compound	symmetry	case	method	remark	result
Zr3GaN	Cmcm	(110) surface, 12.9 Å film	MACE-MPA-0 (machine-learned potential)	-	surface energy 1.89 J/m2
Au4Ag3In2	No. 12	-	PET-MAD-S 1.6 (machine-learned potential)	-	lowest zone-centre optic mode frequency (negative when imaginary) 39.05 1/cm
Ti2NiAl3	No. 194	(10-10) surface, 4.4 Å film	r2SCAN+SOC	doubtful	vacuum work function 4.20 eV
Ti2VMo5N4	No. 25	neutral antisite Ti on the Mo sublattice (Ti(Mo)) (site 1 of 5), 24-atom cell, from the pure elements	HSE06	doubtful: it includes the strain energy of another functional's geometry	defect formation enthalpy ΔHf -1.76 eV